Computed values

According to r²SCAN+rVV10, Ga2O3 (R-3m) has a net magnetic moment μ of 0.00 μB per atom.

According to r²SCAN+U, V5W3O20 (P1, No. 1) (remark: the magnetic order is undecided) has a net magnetic moment μ of 0.11 μB per atom.

According to HSEsol, K8Ba8Nb8TeS31 (P1, No. 1) has a net magnetic moment μ of 0.00 μB per atom.

At the HSE06 level, Ti16Ge7WO48 (P222) (remark: the magnetic order is undecided) shows a net magnetic moment μ of 0.03 μB per atom.

According to r2SCAN, Zr2W3Re (Pmma, No. 51) has a net magnetic moment μ of 0.00 μB per atom.

According to r2SCAN, Cd2Ti4N3 (R-3m, No. 166) has a net magnetic moment μ of 0.00 μB per atom.

At the r²SCANh level, Li7BiTe2 (I4/mmm, No. 139) shows a net magnetic moment μ of 0.00 μB per atom.

According to r²SCAN+U+rVV10, Cr9Si2O15(CH3)2(BO3) (P-1, No. 2) has a net magnetic moment μ of 0.00 μB per atom.

According to r2SCAN, Hf2Ta5Fe6 (R-3m, No. 166) has a net magnetic moment μ of 0.00 μB per atom.

At the r2SCAN level, CaCu2In (Fm-3m) shows a net magnetic moment μ of 0.00 μB per atom.

At the r2SCAN level, YPa3N4 (P4/nmm, No. 129) shows a net magnetic moment μ of 0.00 μB per atom.

At the r2SCAN level, Pd3SiTe5 (P31m) shows a net magnetic moment μ of 0.00 μB per atom.

According to r²SCAN+U, Fe5RhB2O12 (P21/m, No. 11) has a net magnetic moment μ of 0.00 μB per atom.

According to r2SCAN, Tc3Co (Pmmn, No. 59) has a net magnetic moment μ of 0.00 μB per atom.

According to r²SCAN+rVV10, YGaTe (P4/nmm, No. 129) has a net magnetic moment μ of 0.00 μB per atom.

At the r2SCAN level, Sc2ZrWReOs3 (Pmm2, No. 25) shows a net magnetic moment μ of 0.00 μB per atom.

According to HSEsol, BaCd18Zn17Se36 (P-4m2, No. 115) has a net magnetic moment μ of 0.00 μB per atom.

At the r²SCAN+rVV10 level, Ba2GaGeN (P21/m, No. 11) shows a net magnetic moment μ of 0.00 μB per atom.

At the r²SCAN+U level, FeCr(PO4)2 (C2/m, No. 12) shows a net magnetic moment μ of 0.00 μB per atom.

At the r2SCAN level, Nb shows a net magnetic moment μ of 0.00 μB per atom.

According to r2SCAN, AlAsO4 (P-1) has a net magnetic moment μ of 0.00 μB per atom.

According to r²SCAN+rVV10, Na2CaCu2Ge2Se6 (C2, No. 5) has a net magnetic moment μ of 0.00 μB per atom.

At the HSE06+D3 level, SrI2 (P-3m1, No. 164) shows a net magnetic moment μ of 0.00 μB per atom.

At the r2SCAN level, CaGa4O7 (C2/c, No. 15) shows a net magnetic moment μ of 0.00 μB per atom.